Q: What does DFT-PBEsol give for In8PAs6Sb (R3m)?
A: The lowest optical phonon at the zone centre (negative if imaginary) is 20.83 cm⁻¹, the mean lattice thermal conductivity at 300 K is 9.648 W/(m K), the lattice thermal conductivity across the c axis at 300 K is 10.27 W/(m K), the lattice thermal conductivity along the c axis at 300 K is 8.408 W/(m K) and the mean lattice thermal conductivity at 300 K with a single isotope of each element is 9.670 W/(m K).